Simulation summary

## cubic Ru2Nb (Fd-3m)
MACE-MPA-0 (machine-learned potential) results
atomic volume: 16 Å³/atom

## MgSc3Cu2 (P4/mmm)
GGA-PBEsol results
atomic volume: 19 Å³/atom

## CaSn2Se3 (Immm)
GGA-PBEsol results
atomic volume: 26 Å³/atom

## In4NSb3 (Amm2)
HSE12+SOC results
atomic volume: 29 Å³/atom